formula	symmetry	case	theory	result
tetragonal GaCa2O3Br	#129	P = 9 GPa	GGA-PBEsol	volume 13.5 Å³ per atom
cubic NiInF3	#221	-	PBEsol+DMFT	largest lasting moment of a d shell in the paramagnet 1.940 μB; largest instantaneous moment of a d shell 1.956 μB